Relaxed structures from a DFT study of Co substituting for Si at the coherent interface of C54 TiSi2(001) with O-terminated α-quartz SiO2(0001)

They can include metastable forms and reference structures, such as a clean host or a free molecule. Learned potentials proposed many of the starting structures, and made any amorphous part.

A slab (CoO36Si52Ti19, net moment 1.1 μB), relaxed in r2SCAN with the first 18 atoms held:
108
Lattice="7.1153 4.1324 0 -7.1577 4.1324 0 0 0 37.04" pbc="T T F"
Si -4.676 4.954 15.169
Si 0.068 4.98 15.175
Si 4.831 4.99 15.181
O -5.15 3.595 15.866
O -0.385 3.609 15.864
O 4.371 3.619 15.863
O 2.377 1.972 16.343
O -2.396 1.996 16.363
O -0.05 6.122 16.351
Ti -0.74 3.095 17.642
Ti 4.021 3.1 17.641
Ti 1.616 7.224 17.646
Si -3.191 1.908 17.869
Si 1.578 1.91 17.852
Si -0.834 6.043 17.862
Si -0.539 0.388 18.054
Si -2.941 4.523 18.057
Si 1.821 4.516 18.051
O -0.459 1.628 6.486
O -2.864 5.766 6.492
O 1.908 5.769 6.486
O -0.682 2.889 7.469
O 4.079 2.895 7.476
O 1.686 7.028 7.472
Si -0.055 1.504 8.046
Si 2.308 5.641 8.047
Si -2.457 5.64 8.051
O 1.452 1.465 8.557
O -0.948 5.594 8.558
O 3.814 5.596 8.562
O -0.906 0.633 9.106
O -3.309 4.773 9.113
O 1.452 4.772 9.104
Si -4.787 4.984 9.725
Si -0.024 4.98 9.721
Si 4.735 4.978 9.726
O -5.324 3.573 10.292
O -0.554 3.564 10.285
O 4.198 3.566 10.294
O -2.349 1.848 10.997
O 2.394 1.857 10.996
O 0.001 5.982 10.994
Si -1.418 3.038 11.551
Si 3.328 3.042 11.558
Si 0.926 7.173 11.555
O 0.026 0.052 12.187
O -2.357 4.189 12.173
O 2.397 4.194 12.188
O -0.423 2.545 12.726
O 4.317 2.539 12.733
O 1.923 6.68 12.729
Si 0.103 1.162 13.362
Si -2.299 5.289 13.355
Si 2.457 5.301 13.365
O 1.61 1.321 13.903
O -0.797 5.472 13.904
O 3.96 5.484 13.914
O -3.164 4.827 14.639
O 1.584 4.858 14.649
O -0.77 0.734 14.652
Ti -4.347 5.245 20.005
Ti 0.415 5.241 20.004
Ti 5.171 5.244 20.005
Si -4.337 2.508 20.056
Si 0.427 2.506 20.059
Si -1.958 3.824 20.086
Si 2.794 3.819 20.086
Si -1.98 6.637 20.058
Si 0.391 7.948 20.088
Ti 0.434 1.104 22.209
Si -1.927 2.495 22.187
Si 2.84 2.495 22.198
Si 0.384 3.847 22.178
Si 5.145 3.849 22.175
Si -4.385 3.851 22.174
Ti -1.97 5.244 22.21
Ti 2.792 5.241 22.199
Si 0.453 6.621 22.197
Si -0.788 1.81 24.308
Ti -3.163 3.189 24.309
Ti 1.605 3.164 24.338
Si 3.99 4.525 24.318
Si -0.738 4.576 24.338
Si -3.206 5.934 24.34
Ti -0.795 7.278 24.312
Si -5.5 4.567 24.353
Si 1.573 5.895 24.35
Si -0.731 0.456 26.346
Si -3.041 1.76 26.354
Si 1.601 1.807 26.508
Ti -5.424 3.132 26.51
Ti -0.803 3.181 26.494
Ti 3.971 3.195 26.548
Si 1.549 4.549 26.453
Si -3.11 4.651 26.472
Si -0.84 5.859 26.511
Co 2.776 5.439 28.1
Si 0.095 7.777 28.349
Si -2.963 3.244 28.436
Si 0.319 2.386 28.591
Ti 5.279 5.134 28.564
Ti 0.433 5.096 28.744
Ti -4.448 5.296 28.671
Si -1.96 6.412 28.77
Si 3.27 3.62 29.188
Si 2.005 7.065 29.524
Ti 0.461 0.646 30.471
Si 1.459 2.97 30.519

A slab (O36Si53Ti19, net moment 1.3 μB), relaxed in r2SCAN with the first 18 atoms held:
108
Lattice="7.1153 4.1324 0 -7.1577 4.1324 0 0 0 37.04" pbc="T T F"
Si -4.676 4.954 15.169
Si 0.068 4.98 15.175
Si 4.831 4.99 15.181
O -5.15 3.595 15.866
O -0.385 3.609 15.864
O 4.371 3.619 15.863
O 2.377 1.972 16.343
O -2.396 1.996 16.363
O -0.05 6.122 16.351
Ti -0.74 3.095 17.642
Ti 4.021 3.1 17.641
Ti 1.616 7.224 17.646
Si -3.191 1.908 17.869
Si 1.578 1.91 17.852
Si -0.834 6.043 17.862
Si -0.539 0.388 18.054
Si -2.941 4.523 18.057
Si 1.821 4.516 18.051
O -0.458 1.627 6.487
O -2.864 5.769 6.493
O 1.909 5.771 6.488
O -0.68 2.889 7.47
O 4.079 2.897 7.478
O 1.687 7.03 7.474
Si -0.054 1.504 8.047
Si 2.308 5.643 8.049
Si -2.456 5.642 8.051
O 1.453 1.466 8.559
O -0.947 5.594 8.557
O 3.814 5.598 8.565
O -0.905 0.633 9.108
O -3.308 4.774 9.114
O 1.453 4.773 9.106
Si -4.785 4.985 9.727
Si -0.023 4.981 9.721
Si 4.736 4.979 9.727
O -5.321 3.573 10.294
O -0.553 3.565 10.286
O 4.199 3.567 10.295
O -2.348 1.849 10.999
O 2.395 1.858 10.997
O 0 5.984 10.994
Si -1.418 3.039 11.552
Si 3.328 3.043 11.559
Si 0.926 7.175 11.556
O 0.027 0.055 12.186
O -2.357 4.191 12.173
O 2.397 4.196 12.187
O -0.423 2.547 12.728
O 4.317 2.54 12.735
O 1.921 6.681 12.731
Si 0.103 1.163 13.362
Si -2.299 5.29 13.356
Si 2.457 5.302 13.365
O 1.61 1.321 13.903
O -0.797 5.473 13.904
O 3.96 5.485 13.914
O -3.164 4.827 14.639
O 1.584 4.858 14.649
O -0.77 0.734 14.651
Ti -4.346 5.244 20.006
Ti 0.413 5.242 20
Ti 5.17 5.244 20.002
Si -4.336 2.504 20.062
Si 0.424 2.503 20.053
Si -1.96 3.822 20.087
Si 2.793 3.82 20.09
Si -1.978 6.64 20.057
Si 0.394 7.95 20.086
Ti 0.436 1.107 22.204
Si -1.921 2.49 22.188
Si 2.849 2.488 22.201
Si 0.388 3.848 22.167
Si -4.377 3.852 22.178
Si 5.139 3.855 22.172
Ti -1.972 5.245 22.208
Ti 2.793 5.239 22.214
Si 0.448 6.617 22.19
Si -0.796 1.788 24.303
Ti -3.161 3.183 24.309
Ti 1.612 3.161 24.311
Si -5.495 4.563 24.348
Si -0.743 4.566 24.305
Ti -0.788 7.307 24.297
Si 4.007 4.544 24.351
Si -3.195 5.925 24.367
Si 1.577 5.918 24.353
Si -0.696 0.441 26.393
Si -3.029 1.824 26.395
Si 1.502 4.512 26.412
Si -0.815 5.907 26.402
Si 1.62 1.797 26.479
Ti -0.803 3.197 26.456
Si -3.14 4.565 26.5
Ti 1.611 7.284 26.515
Ti 3.977 3.19 26.55
Si 2.816 5.244 28.223
Si 0.4 2.468 28.52
Si 0.025 7.771 28.463
Ti -1.813 1.149 28.587
Si -2.245 3.715 28.617
Ti 0.35 5.168 28.621
Si -1.939 6.224 28.598
Ti -4.398 5.342 28.651
Si -5.073 3.036 29.421
Si 3.785 3.562 29.691
Si 1.576 3.237 30.371
Ti 0.568 0.875 30.457

A slab (CoO36Si52Ti19, net moment 0.4 μB), relaxed in r2SCAN with the first 18 atoms held:
108
Lattice="7.1153 4.1324 0 -7.1577 4.1324 0 0 0 37.04" pbc="T T F"
Si -4.676 4.954 15.169
Si 0.068 4.98 15.175
Si 4.831 4.99 15.181
O -5.15 3.595 15.866
O -0.385 3.609 15.864
O 4.371 3.619 15.863
O 2.377 1.972 16.343
O -2.396 1.996 16.363
O -0.05 6.122 16.351
Ti -0.74 3.095 17.642
Ti 4.021 3.1 17.641
Ti 1.616 7.224 17.646
Si -3.191 1.908 17.869
Si 1.578 1.91 17.852
Si -0.834 6.043 17.862
Si -0.539 0.388 18.054
Si -2.941 4.523 18.057
Si 1.821 4.516 18.051
O -0.459 1.627 6.485
O -2.864 5.767 6.49
O 1.909 5.769 6.486
O -0.681 2.888 7.469
O 4.079 2.895 7.475
O 1.687 7.028 7.471
Si -0.055 1.504 8.045
Si -2.456 5.64 8.049
Si 2.308 5.641 8.046
O 1.453 1.465 8.557
O -0.947 5.594 8.556
O 3.814 5.596 8.562
O -0.905 0.632 9.106
O -3.308 4.773 9.112
O 1.453 4.772 9.104
Si -4.786 4.984 9.725
Si -0.023 4.98 9.72
Si 4.736 4.978 9.725
O -5.323 3.572 10.292
O -0.554 3.564 10.284
O 4.198 3.567 10.294
O -2.348 1.848 10.997
O 2.395 1.857 10.995
O 0.001 5.982 10.993
Si -1.418 3.038 11.55
Si 3.329 3.042 11.557
Si 0.926 7.173 11.555
O 0.027 0.053 12.186
O -2.356 4.189 12.172
O 2.397 4.194 12.188
O -0.422 2.545 12.726
O 4.318 2.539 12.733
O 1.922 6.679 12.729
Si 0.103 1.162 13.361
Si -2.299 5.289 13.355
Si 2.457 5.301 13.364
O 1.61 1.321 13.904
O -0.797 5.472 13.904
O 3.959 5.484 13.915
O -3.164 4.827 14.638
O 1.584 4.858 14.648
O -0.771 0.734 14.65
Ti -4.345 5.242 20.004
Ti 0.415 5.244 20.003
Ti 5.173 5.243 20.008
Si -4.335 2.507 20.063
Si 0.424 2.506 20.055
Si -1.965 3.813 20.09
Si 2.797 3.82 20.087
Si -1.979 6.639 20.061
Si 0.395 7.953 20.089
Ti 0.432 1.113 22.208
Si -1.907 2.486 22.209
Si 2.848 2.482 22.19
Si 5.14 3.849 22.186
Si -4.369 3.851 22.178
Si 0.38 3.851 22.171
Ti -1.963 5.237 22.206
Ti 2.796 5.238 22.209
Si 0.443 6.619 22.197
Ti -3.158 3.161 24.326
Ti 1.613 3.177 24.301
Si -0.742 4.54 24.336
Si -5.498 4.583 24.316
Si 4.041 4.586 24.349
Si -3.18 5.918 24.331
Si 1.552 5.895 24.325
Ti -0.784 7.303 24.327
Si -0.8 1.76 24.368
Si 1.666 1.822 26.409
Si -3.147 4.535 26.445
Ti 1.587 7.322 26.441
Ti -0.777 3.147 26.522
Ti 4.019 3.176 26.486
Si 1.628 4.535 26.457
Si -0.756 5.925 26.464
Si 3.886 5.958 26.527
Si 6.387 4.491 26.55
Si 0.417 1.839 28.461
Si 2.798 3.971 28.557
Si -1.994 4.079 28.574
Ti 0.406 4.997 28.632
Ti -4.211 5.374 28.577
Si -1.654 6.66 28.581
Ti -2.036 1.188 28.659
Si 2.485 6.576 28.692
Co 0.356 7.756 28.677
Si 1.559 2.899 30.269
Si -3.253 3.274 30.376
Ti -5.682 4.361 30.46

A slab (CoO36Si52Ti19, net moment 1.6 μB), relaxed in r2SCAN with the first 18 atoms held:
108
Lattice="7.1153 4.1324 0 -7.1577 4.1324 0 0 0 37.04" pbc="T T F"
Si -4.676 4.954 15.169
Si 0.068 4.98 15.175
Si 4.831 4.99 15.181
O -5.15 3.595 15.866
O -0.385 3.609 15.864
O 4.371 3.619 15.863
O 2.377 1.972 16.343
O -2.396 1.996 16.363
O -0.05 6.122 16.351
Ti -0.74 3.095 17.642
Ti 4.021 3.1 17.641
Ti 1.616 7.224 17.646
Si -3.191 1.908 17.869
Si 1.578 1.91 17.852
Si -0.834 6.043 17.862
Si -0.539 0.388 18.054
Si -2.941 4.523 18.057
Si 1.821 4.516 18.051
O -0.459 1.627 6.486
O -2.864 5.766 6.491
O 1.908 5.771 6.486
O -0.681 2.888 7.469
O 4.079 2.895 7.475
O 1.687 7.03 7.473
Si -0.055 1.504 8.046
Si -2.457 5.641 8.05
Si 2.308 5.642 8.047
O 1.453 1.466 8.558
O -0.948 5.594 8.557
O 3.814 5.596 8.562
O -0.905 0.633 9.107
O -3.309 4.773 9.112
O 1.452 4.772 9.104
Si -4.786 4.985 9.725
Si -0.024 4.981 9.72
Si 4.735 4.978 9.726
O -5.323 3.572 10.292
O -0.554 3.565 10.284
O 4.198 3.567 10.294
O -2.349 1.848 10.997
O 2.395 1.857 10.996
O 0.001 5.982 10.993
Si -1.418 3.038 11.551
Si 3.329 3.042 11.558
Si 0.926 7.174 11.555
O 0.027 0.053 12.186
O -2.357 4.189 12.173
O 2.397 4.194 12.188
O -0.423 2.545 12.726
O 4.318 2.539 12.734
O 1.922 6.68 12.729
Si 0.103 1.162 13.361
Si -2.298 5.29 13.355
Si 2.457 5.301 13.365
O 1.61 1.321 13.903
O -0.797 5.472 13.904
O 3.959 5.484 13.914
O -3.164 4.827 14.639
O 1.584 4.858 14.649
O -0.771 0.734 14.65
Ti -4.345 5.243 20.003
Ti 0.412 5.244 20.002
Ti 5.173 5.242 20.006
Si -4.338 2.511 20.062
Si 0.422 2.503 20.052
Si -1.965 3.813 20.088
Si 2.796 3.82 20.086
Si -1.979 6.641 20.061
Si 0.398 7.953 20.087
Ti 0.437 1.111 22.203
Si -1.91 2.482 22.197
Si 2.854 2.488 22.187
Si 0.383 3.85 22.173
Si 5.148 3.849 22.181
Si -4.38 3.853 22.179
Ti -1.962 5.234 22.204
Ti 2.792 5.242 22.204
Si 0.434 6.625 22.198
Ti -3.152 3.171 24.31
Ti 1.608 3.161 24.3
Si -0.743 4.547 24.331
Si 4.024 4.582 24.321
Si -3.192 5.894 24.319
Si 1.569 5.933 24.328
Ti -0.785 7.308 24.338
Si -0.775 1.779 24.359
Si -5.508 4.596 24.351
Ti 4.048 3.162 26.424
Si 1.594 4.553 26.394
Si -0.758 0.45 26.482
Si 1.689 1.826 26.47
Ti -0.749 3.149 26.511
Ti -5.544 3.208 26.492
Si -3.138 4.533 26.464
Si -0.793 5.907 26.475
Si 3.942 5.949 26.457
Co 0.406 1.342 28.283
Si 2.725 3.896 28.388
Si -1.955 4.069 28.633
Ti 0.403 5.004 28.602
Ti 5.008 5.104 28.61
Si 2.622 6.419 28.576
Si -1.891 6.526 28.565
Ti -4.303 5.136 28.674
Si 0.294 7.546 28.966
Si 1.55 2.798 29.958
Ti -0.796 2.49 30.231
Si -3.25 3.117 30.338

A slab (CoO36Si52Ti19, net moment 2.3 μB), relaxed in r2SCAN with the first 18 atoms held:
108
Lattice="7.1153 4.1324 0 -7.1577 4.1324 0 0 0 37.04" pbc="T T F"
Si -4.676 4.954 15.169
Si 0.068 4.98 15.175
Si 4.831 4.99 15.181
O -5.15 3.595 15.866
O -0.385 3.609 15.864
O 4.371 3.619 15.863
O 2.377 1.972 16.343
O -2.396 1.996 16.363
O -0.05 6.122 16.351
Ti -0.74 3.095 17.642
Ti 4.021 3.1 17.641
Ti 1.616 7.224 17.646
Si -3.191 1.908 17.869
Si 1.578 1.91 17.852
Si -0.834 6.043 17.862
Si -0.539 0.388 18.054
Si -2.941 4.523 18.057
Si 1.821 4.516 18.051
O -0.459 1.627 6.486
O -2.864 5.768 6.491
O 1.909 5.769 6.486
O -0.681 2.888 7.469
O 4.079 2.896 7.476
O 1.687 7.029 7.472
Si -0.055 1.504 8.046
Si -2.456 5.641 8.05
Si 2.308 5.642 8.047
O 1.453 1.465 8.557
O -0.947 5.594 8.556
O 3.814 5.597 8.563
O -0.905 0.633 9.106
O -3.308 4.774 9.113
O 1.453 4.772 9.104
Si -4.786 4.985 9.725
Si -0.023 4.981 9.72
Si 4.736 4.978 9.726
O -5.322 3.573 10.292
O -0.554 3.565 10.284
O 4.198 3.567 10.294
O -2.348 1.848 10.998
O 2.395 1.857 10.996
O 0.001 5.983 10.993
Si -1.418 3.039 11.551
Si 3.328 3.042 11.558
Si 0.926 7.174 11.555
O 0.027 0.054 12.186
O -2.357 4.189 12.173
O 2.397 4.194 12.188
O -0.422 2.546 12.726
O 4.318 2.539 12.733
O 1.922 6.68 12.729
Si 0.103 1.162 13.361
Si -2.299 5.29 13.355
Si 2.457 5.301 13.365
O 1.61 1.321 13.903
O -0.797 5.472 13.904
O 3.959 5.484 13.915
O -3.164 4.827 14.639
O 1.584 4.858 14.649
O -0.771 0.734 14.65
Ti -4.344 5.245 20.007
Ti 0.415 5.244 20.004
Ti 5.174 5.245 20.005
Si -4.336 2.509 20.062
Si 0.422 2.505 20.054
Si -1.96 3.817 20.085
Si 2.796 3.823 20.092
Si -1.978 6.643 20.058
Si 0.395 7.948 20.087
Ti 0.441 1.104 22.201
Si -1.914 2.485 22.193
Si 2.843 2.487 22.201
Si 0.392 3.849 22.177
Si -4.373 3.851 22.18
Si 5.146 3.855 22.174
Ti -1.963 5.242 22.201
Ti 2.786 5.248 22.214
Si 0.454 6.618 22.207
Si -0.788 1.764 24.312
Ti -3.142 3.188 24.319
Ti 1.616 3.168 24.33
Si -5.501 4.549 24.346
Si -0.723 4.585 24.313
Si 4.016 4.579 24.314
Si -3.195 5.898 24.326
Ti -0.794 7.298 24.317
Si 1.561 5.899 24.385
Si -0.69 0.407 26.44
Ti -0.792 3.19 26.402
Ti 4.015 3.172 26.427
Si 3.959 5.94 26.435
Si 1.665 1.765 26.472
Si 1.693 4.497 26.546
Si -3.148 4.56 26.512
Si -0.823 5.917 26.486
Ti 1.597 7.303 26.556
Si 0.485 2.548 28.399
Ti -1.89 1.187 28.51
Co 3.061 3.842 28.619
Si -1.908 4.064 28.567
Ti 0.458 5.197 28.622
Si 2.819 6.265 28.59
Si -1.956 6.658 28.602
Ti -4.404 5.169 28.725
Si 0.235 7.987 28.75
Si -2.853 2.869 30.346
Si 1.668 3.135 30.293
Ti -0.312 1.623 30.53

A slab (CoO36Si52Ti19, net moment 0.1 μB), relaxed in r2SCAN with the first 18 atoms held:
108
Lattice="7.1153 4.1324 0 -7.1577 4.1324 0 0 0 37.04" pbc="T T F"
Si -4.676 4.954 15.169
Si 0.068 4.98 15.175
Si 4.831 4.99 15.181
O -5.15 3.595 15.866
O -0.385 3.609 15.864
O 4.371 3.619 15.863
O 2.377 1.972 16.343
O -2.396 1.996 16.363
O -0.05 6.122 16.351
Ti -0.74 3.095 17.642
Ti 4.021 3.1 17.641
Ti 1.616 7.224 17.646
Si -3.191 1.908 17.869
Si 1.578 1.91 17.852
Si -0.834 6.043 17.862
Si -0.539 0.388 18.054
Si -2.941 4.523 18.057
Si 1.821 4.516 18.051
O -0.458 1.628 6.485
O -2.864 5.769 6.491
O 1.909 5.77 6.486
O -0.681 2.889 7.469
O 4.079 2.897 7.476
O 1.687 7.03 7.472
Si -0.055 1.504 8.045
Si -2.457 5.642 8.05
Si 2.308 5.643 8.047
O 1.453 1.466 8.557
O -0.947 5.594 8.556
O 3.814 5.598 8.563
O -0.905 0.633 9.106
O -3.308 4.774 9.112
O 1.453 4.773 9.104
Si -4.786 4.985 9.725
Si -0.023 4.981 9.72
Si 4.736 4.979 9.725
O -5.322 3.573 10.292
O -0.553 3.565 10.284
O 4.198 3.567 10.294
O -2.348 1.848 10.998
O 2.395 1.858 10.996
O 0.001 5.983 10.993
Si -1.418 3.039 11.551
Si 3.329 3.042 11.557
Si 0.927 7.174 11.555
O 0.027 0.054 12.186
O -2.356 4.19 12.173
O 2.397 4.194 12.188
O -0.422 2.546 12.726
O 4.318 2.539 12.733
O 1.922 6.68 12.729
Si 0.103 1.163 13.361
Si -2.298 5.29 13.355
Si 2.457 5.301 13.365
O 1.61 1.321 13.904
O -0.797 5.473 13.904
O 3.959 5.485 13.915
O -0.771 0.734 14.65
O -3.164 4.827 14.638
O 1.584 4.858 14.649
Ti -4.344 5.244 20.007
Ti 0.414 5.243 20.004
Ti 5.173 5.243 20.005
Si -4.337 2.508 20.063
Si 0.421 2.504 20.054
Si -1.961 3.816 20.085
Si 2.795 3.822 20.092
Si -1.979 6.642 20.058
Si 0.394 7.947 20.087
Ti 0.44 1.102 22.202
Si -1.915 2.484 22.194
Si 2.842 2.486 22.2
Si -4.375 3.85 22.181
Si 0.391 3.848 22.176
Si 5.146 3.854 22.174
Ti -1.963 5.24 22.201
Ti 2.785 5.247 22.213
Si 0.453 6.617 22.208
Si -0.787 1.765 24.313
Ti -3.143 3.187 24.319
Ti 1.615 3.168 24.329
Si -5.501 4.55 24.349
Si -0.723 4.584 24.312
Si 4.015 4.58 24.314
Si -3.196 5.897 24.325
Ti -0.793 7.298 24.319
Si 1.561 5.898 24.385
Si -0.695 0.407 26.443
Ti -0.79 3.192 26.404
Ti 4.018 3.172 26.425
Si 3.961 5.942 26.437
Si 1.666 1.771 26.476
Si 1.692 4.491 26.544
Si -3.15 4.56 26.51
Si -0.823 5.917 26.486
Ti 1.596 7.302 26.556
Si 0.486 2.55 28.407
Ti -1.895 1.183 28.515
Co 3.035 3.821 28.609
Si -1.912 4.063 28.563
Ti 0.457 5.197 28.618
Si 2.817 6.257 28.591
Si -1.957 6.657 28.601
Ti -4.404 5.169 28.727
Si 0.236 7.992 28.746
Si -2.862 2.879 30.341
Si 1.666 3.145 30.305
Ti -0.295 1.613 30.53
